Simulation summary

Sn₇Te₁₀ (R3̄m) was studied in r2SCAN+rVV10, where its frequency of the highest phonon mode equals 169 cm^-1, its ⟨ωph⟩ equals 91 cm^-1, its first-moment Debye temperature equals 175 K, its maximum phonon gap width Δω_max equals 0 cm^-1, its zero-point vibrational energy equals 17.0 meV/atom and its gravimetric heat capacity at constant volume (298 K) equals 0.198 J/g·K.